Calculated properties

Crystal	Symmetry	System	Theory	Remark	Result
bare NiSi (010) substrate (Pnma axes, b < a, c)	-	C atom (bonded to 3 C) of intact adsorbed Pt(MeCp)Me3, adsorption density 0.89 nm⁻²	r²SCAN ΔSCF on r²SCAN+rVV10 geometries	not checked against measurements; the thin slab distorts; the surface is metastable, as it has a lower form; partly dissociated, with a bond stretched by over 18%; at best metastable, as a reacted form is lower	core-level C 1s binding-energy shift (relative to C bonded to 3 C and Pt in gaseous Pt(MeCp)Me3, after adding the adsorbate-free surface's work function) -1.37 eV; initial-state part of the C 1s shift (relative to C bonded to 3 C and Pt in gaseous Pt(MeCp)Me3, after adding the adsorbate-free surface's work function) 0.39 eV; final-state (screening) part of the C 1s shift (relative to C bonded to 3 C and Pt in gaseous Pt(MeCp)Me3, after adding the adsorbate-free surface's work function) -1.76 eV
amorphous indium gallium zinc oxide with an atomic ratio of In:Ga:Zn = 4:2:3	-	O atom (bonded to 1 Ga and 2 Zn; 3.10 Å from the defect) at an O vacancy holding one H (charge -1; as H on metal; the missing O was bonded to 2 In and 2 Zn; nearest metals Zn at 1.8 Å, Zn at 1.9 Å, In at 2.1 Å, In at 2.5 Å and Zn at 3.6 Å)	r²SCAN	not checked against measurements; a learned potential made the glass; it may ionize in a larger cell; metals trap two of the electrons, and in HSE06 such forms are almost never as stable as charge +1; without the cell's charged background, about 0.2 eV higher per unit of positive charge; with the core hole its sign may differ	O 1s BE shift (initial state only) vs. mean O BE of the defect-free film -0.14 eV; defect-induced initial-state shift in the O 1s binding energy of the same atom 0.24 eV
Al3NiY	Pnma	r2SCAN-optimized geometry with lattice parameters b < a < c	LAK	-	ρ₀λ product along a (constant mean free path approximation) 31.6 ×10⁻¹⁶ Ω m²; ρ₀λ product along b (constant mean free path approximation) 9.98 ×10⁻¹⁶ Ω m²; c-axis ρ₀λ figure of merit in the constant-mean-free-path approximation 43.2 ×10⁻¹⁶ Ω m²; resistivity × mean free path (constant MFP, based on direction-averaged conductivity) 19.4 ×10⁻¹⁶ Ω m²
clean monoclinic HfO2(-111)	-	ordered monolayer of the thiol C6HF5S (R-SH → RS* + H*, R = pentafluorophenyl, H* on a surface anion), areal density 2.29 nm⁻², 1-molecule supercell	r²SCAN+rVV10 on rev-vdW-DF2 geometries	this kind of calculation missed its lab check; such changes were mostly too negative	ΔΦ (vacuum level shift, no band bending) 0.21 eV
otherwise H-passivated Si(110) surface	-	reaction B2H6(g) → BH3* + BH3(g) (dissociative adsorption) at two bonded surface atoms (bare Si and bare Si), slab model with a 1.25 nm² lateral cell	r²SCAN+rVV10	the saddle covers only part of the step	d(B–Si) at the TS (bond formed) 2.31 angstrom; d(B–B) at the TS (bond cleaved) 1.85 angstrom; transition-state interatomic distance of the B–H bond broken in the reaction, smaller of two values 1.33 angstrom; R(B-H) in the transition-state geometry, longer of the two bonds broken 1.66 angstrom; lower-bound estimate of the transition structure's imaginary frequency 307 cm⁻¹
the gas-phase reaction Ru(EtCp)(dmpd) + Si(NH2)4 → Ru(NHSi(NH2)3)(EtCp) + Hdmpd	-	second reactant: a molecular model of an amino group; surface modeled: silicon nitride; Hdmpd: 2,4-dimethyl-1,3-pentadiene, dmpd: 2,4-dimethylpentadienyl	PBE0-D3(BJ)//ωB97X-D3(BJ)	not checked against measurements; the new group bends back onto the metal, which a surface may not allow	reaction enthalpy ΔHr (298 K) 126.4 kJ mol⁻¹
polar orthorhombic (Pca21) ZrO2 with Y on 6.25% of the cation sites and compensating vacancies on 1.56% of the O sites	-	biaxially strained (+2%) (001) film, single Zr30Y2O63 SQS, coherent polarization reversal, O-crossing path through Pbcm (cation planes traversed)	HSE06 on r²SCAN+rVV10 geometries	not checked against measurements	switching barrier Eb 179.3 meV per formula unit
InGaZnO4 in the amorphous state	-	In atom (bonded to 5 O; 3.68 Å from the defect) at an O vacancy holding one H (charge -1; as H on metal; the missing O was bonded to 3 In and 1 Ga; nearest metals In at 1.6 Å, In at 1.8 Å, In at 2.2 Å, Zn at 3.5 Å and Ga at 3.6 Å)	HSE06 on r²SCAN geometries	such values missed their lab check, which had only other elements; a learned potential made the glass; metals trap two of the electrons, and in HSE06 such forms are almost never as stable as charge +1	C_Q(¹¹⁵In) -131 MHz
coincidence interface of Ru(0001) with Ti(0001)	-	16:13 lattice match, 13.9° rotation, strains of 2.2% and 2.2% in Ti	r²SCAN	an idealized interface	lowest formation energy of an interfacial Ru vacancy (against bulk Ru) 2.05 eV
CH3CHC(O)CHCHCHC/Rh(111)	-	-	rev-vdW-DF2	-	adsorbate net charge from Bader charge analysis -0.71 e; Δφ on adsorption at 1.01 nm² per adsorbate -0.79 eV; top harmonic vibrational frequency of the adsorbed species 3037 cm⁻¹
4H-SiC	-	vanadium dopant on a C site, 4H structure, vanadium relaxes away from the quasi-cubic carbon site to resemble an interstitial next to a vacancy, net charge +3, ignoring scattering by free carriers, mean over all directions	PBEsol (partly with r²SCAN force constants) + T-matrix and Boltzmann transport	the same calculation in r2SCAN missed its lab check on dopants that give free carriers; the defect's scattering is probably a little low; from a small supercell, whose images affect the defect strongly	concentration of defects at which the phonon thermal conductivity at 300 K falls by 10% 1.4e+18 per cm³; concentration of defects at which the phonon thermal conductivity at 300 K falls by 50% 2.6e+19 per cm³
monoclinic ZrO2	P21/c	Sb dopant on a Zr site, charge 0, spin 1/2, about C1 symmetry, nucleus: Zr with 7 O at 2.05 to 2.28 Å, 3.89 Å from the atom with the most spin	PBEsol on HSE06 geometries	this charge is never the stable one; the isotropic part is numerically unsure by about 3 MHz; the isotropic part lacks core polarization	isotropic component of the ⁹¹Zr hyperfine tensor -4.53 MHz
amorphous SiO2	-	reaction Si-O + NH3 → Si-NH2 + H-O of one molecule with one Si-O bond, at one 1.63 Å bond picked as typical, with the attacked Si bonded to 4 O, and the leaving O to 2 Si at an angle of 125° to the bond	r²SCAN+rVV10	a learned potential made the glass; other bonds change too	zero-point energy correction to the reaction energy (relative to the free gas and the empty glass) 0.14 eV
(2×2)-O/Ru(0001) (0.25 ML, hcp hollow)	-	Cl atom (bonded to 3 Ru of the surface) of the adsorbed product of the step TiCl4 → TiCl3* + Cl*, adsorption density 0.99 nm⁻²	r²SCAN+rVV10	the product may have lower forms	closest Cl–Ru contact distance to the surface 2.43 angstrom; longest Cl–Ru bond length to the surface 2.53 angstrom; height above the topmost non-hydrogen atom of the adsorbate-free surface 0.8 angstrom
bare Al(111)	-	recoil ejection of Al from the surface, kick 50° from the outward normal at a random open azimuth to the Al atom, which has 9 Al-Al bonds to the surface and is outermost, 0.83 nm² cell at 0 K, one trajectory after a recoil of 6.658 eV	r²SCAN molecular dynamics	-	force pulling the Al atom back toward the surface at 12.02 fs -0.04 eV/Å; force pulling the Al atom back toward the surface at 24.18 fs -1.28 eV/Å; force pulling the Al atom back toward the surface at 34.03 fs 0.12 eV/Å; force pulling the Al atom back toward the surface at 44.16 fs 0.95 eV/Å; force pulling the Al atom back toward the surface at 54.9 fs 1.16 eV/Å; force pulling the Al atom back toward the surface at 68.57 fs 1.15 eV/Å
pristine TiN(100)	-	reaction Ru(tmm)(CO)3 → Ru(tmm)(CO)2* + CO* (Ru(tmm)(CO)3 = tricarbonyl(trimethylenemethane)ruthenium) at a full inhibitor layer of pyrrole (bound by pyrrole → C4H4N* + ½ H2; 3.9 per nm²), less one molecule per cell,, lateral cell area 1.78 nm², under 10 Pa of gas	transition-state theory on optB88-vdW//r²SCAN+rVV10	not checked against measurements; no saddle was found; the inhibitors move aside, over an unknown barrier; the product can fall back, so it assumes a further step that takes 1 s; the products lie above the transition state; with estimated vibrations	log10 of the net rate per site in s⁻¹ at 150 °C, ignoring competing reactions -14.1; log10 of the net rate per site in s⁻¹ at 250 °C, ignoring competing reactions -13.3; log10 of the net rate per site in s⁻¹ at 350 °C, ignoring competing reactions -13.4
single Co adatom on a free-standing pristine 1T-TiS2 monolayer	-	at its adsorption site	r²SCAN+rVV10	this method missed its lab check	atom-to-midplane distance of the sheet 1.92 angstrom
cyclopentadienyl on the Mo(111) surface	-	slab area 1.55 × 10⁻¹⁴ cm² per cell	r²SCAN+rVV10//rev-vdW-DF2	not checked against measurements	mean energy of formation per adsorbate from CH4(g) and H2(g) at 0.6 per nm² 4.15 eV; mean energy of formation per adsorbate from CH4(g) and H2(g) at 1.3 per nm² 4.33 eV; mean energy of formation per adsorbate from CH4(g) and H2(g) at 1.9 per nm² 4.41 eV; mean energy of formation per adsorbate from CH4(g) and H2(g) at 2.6 per nm² 4.55 eV; mean energy of formation per adsorbate from CH4(g) and H2(g) at 3.9 per nm² 4.91 eV; mean energy of formation per adsorbate from CH4(g) and H2(g) at 4.5 per nm² 5.22 eV
the reaction SiClI3* → SiI3* + Cl* on Si/Ti-terminated C54-TiSi2(131) (axes a < b < c)	-	-	harmonic transition-state theory on rev-vdW-DF2	this method missed its lab check on barriers; it probably has a faster way to split; only an estimate, as no saddle converged; a reactant or product has no intact minimum	log10 of the site-normalized backward rate constant in s⁻¹ at unit coverages, 300 °C -1.4
amorphous oxide of In and Ga in the atomic ratio 1:1	-	O atom (bonded to 2 In and 1 Ga; 3.12 Å from the defect) at interstitial H (charge -1; as H on metal; nearest metals Ga at 1.7 Å, In at 2.0 Å, Ga at 3.3 Å, In at 3.3 Å and In at 3.4 Å)	r²SCAN	not checked against measurements; a learned potential made the glass; usually not the lowest form at this charge; without the cell's charged background, about 0.2 eV higher per unit of positive charge; with the core hole its sign may differ	O 1s BE shift (initial state only) vs. mean O BE of the defect-free film -0.35 eV; defect-induced initial-state shift in the O 1s binding energy of the same atom -0.06 eV
an O vacancy in a stack of amorphous SiO2 between W(110) electrodes with 1.8 more O per nm²	-	3.9 Å from the electrode's outer plane at interface 1, in the amorphous SiO2, at a site bonded to 2 Si, 8.8×10¹³ per cm²	HSE06	one site in one model; not checked against measurements	formation energy at the metal gate Fermi level, chemical potential from O2 molecules 4.80 eV; gettering energy of this site's O into interior interstitial sites of the electrode (negative = favorable) 5.66 eV; interface segregation energy of O from this site, nearer interface (negative if favourable) 0.78 eV
Al2O3/Al0.25Ga0.75N(0001) interface	-	Al atom (bonded to 1 F at 1.69 Å, 2 O at 1.74 to 1.81 Å and 1 N at 1.82 Å; bonded to the added F; 0.7 Å into the amorphous Al2O3 from the interface at the N face (000-1) of Al0.25Ga0.75N) at an O vacancy with added 2 F (charge 0; 1.2 Å into the amorphous Al2O3 from the interface at the N face (000-1) of Al0.25Ga0.75N) in a stack	r²SCAN ΔSCF on HSE06 geometries	atoms' shifts narrowly missed their lab check; one small model of the interface; the glass has partly ordered; the frozen core made Al's shifts 12% off in test molecules; includes this model's interface dipole	ΔEB(Al 2p) with respect to the mean EB inside the Al0.25Ga0.75N without the defect 1.40 eV
B3 AlP	-	Sn dopant on a P site	r²SCAN	-	QTAIM charge of the Sn atom with the defect in the 0 charge state -1.77 e; QTAIM charge of the Sn atom with the defect in the -1 charge state -2.22 e
single Ga adatom on a free-standing pristine 1T-TiS2 monolayer	-	at its adsorption site	r²SCAN+rVV10	-	QB(Ga) 0.72 e; Hirshfeld moment on Ga 0.00 μ_B; net spin moment 0 μ_B; distance of closest approach between Ga and S atoms 2.61 angstrom
Au	Fm-3m	free-standing (111) nanofilm (thickness 0.24 nm), number of atomic layers N = 1	RPBE on rescaled r²SCAN geometries	not checked against measurements	formation energy per atom relative to the parent bulk crystal at 0 K 0.309 eV per atom; energy relative to bulk, normalised to the nominal surface area (T = 0 K) 0.32 J/m^2
substitutional N on the O site in amorphous In-Zn-O (In:Zn = 1:3)	-	site: O, original neighbors: Zn 1.95 Å, Zn 2.00 Å, Zn 2.03 Å, In 2.05 Å, Fermi level: CBM, reference states: ½N2 and ½O2	HSE06 (relaxed in HSE06)	a learned potential made the glass; not checked against measurements, and a related check on crystals missed; one site in one model	energy required to form the defect in charge state +1 5.37 eV; energy required to form the defect in charge state 0 4.83 eV; energy required to form the defect in charge state -1 3.85 eV
amorphous In-Zn oxide (In:Zn = 2:1)	-	O atom (bonded to 3 In; 3.17 Å from the defect) at interstitial H (charge -1; as H on metal; nearest metals In at 1.9 Å, In at 2.1 Å, In at 3.6 Å, In at 3.7 Å and In at 3.8 Å)	r²SCAN	such values missed their lab check; a learned potential made the glass; usually not the lowest form at this charge	oxygen-17 quadrupolar coupling C_Q 5.12 MHz; electric field gradient asymmetry parameter 0.68
a free-standing (10-10) film of 6 cation layers cut from wurtzite (P63mc) GaN	-	at -2% biaxial strain, bare	r²SCAN+rVV10	not checked against measurements	bulk stress σxx at the same strain (x along the 3.12 Å in-plane cell edge, tension positive) -7.83 GPa; normal stress in the film plane at 90° to the 3.12 Å cell edge for bulk material under identical strain (compression negative) -8.86 GPa; magnitude of the in-plane shearing stress parallel to the cell's 3.12 Å side in a bulk crystal under identical strain 0.01 GPa; surface stress f along the 3.12 Å cell axis (f > 0 for tension) -2.20 N/m; surface stress in the in-plane direction orthogonal to the 3.12 Å edge of the surface cell (positive values tensile) -0.71 N/m; absolute off-diagonal component of the surface stress tensor, with one axis along the 3.12 Å cell edge 0.01 N/m
isolated neutral O–Te diatomic system	-	lowest electronic state found, head-on collision, vs. center-of-mass energy	scalar-relativistic LDA	not checked against measurements	distance of closest approach at 1000 eV 0.4713 angstrom; distance of closest approach at 3000 eV 0.3048 angstrom
Cu2LiSi	Fm-3m	-	PBEsol + Boltzmann transport with electron-phonon scattering	the same calculation in r2SCAN missed its lab check on Hall coefficients for a constant mean free path	ordinary RH at 295 K (low-field limit, negative if electron-like) 1.44 ×10⁻¹⁰ m³/C; Hall mobility limited by electron-phonon scattering at T = 295 K 28 cm2/V·s
anatase (TiO2)	-	Ti vacancy defect, charge state -1, total spin 1/2, point group approx. Cs	DD-PBE0 on HSE06 geometries	this charge is never the stable one; the state is in doubt	net spin magnetization summed over all O sites 1.02 electrons; net spin magnetization summed over all Ti sites -0.02 electrons
CuAu-ordered AlGaAs2	P-4m2	interstitial P atom, ordered alloy	r²SCAN with HSE06 band edges	a lower state may be missing; a charge may not be stable	E(+1/0) - E_VBM 0.77 eV; E_CBM - E(+1/0) 1.07 eV; E(0/-1) - E_VBM 0.82 eV; E_CBM - E(0/-1) 1.02 eV